We ran r2SCAN on Mg2SrGe (P4_2/mmc, No. 131) (remark: the magnetic order is undecided) and found that its net magnetic moment μ is 0.09 μ_B/atom.
When NaCl-type CsH is calculated with r2SCAN+rVV10, the net magnetic moment μ is 0.00 μ_B/atom.
We ran r2SCAN on LuThO3F (R-3m) and found that its net magnetic moment μ is 0.00 μ_B/atom.
We ran r2SCAN+U on CrMgF6 (R-3, No. 148) and found that its net magnetic moment μ is 0.25 μ_B/atom.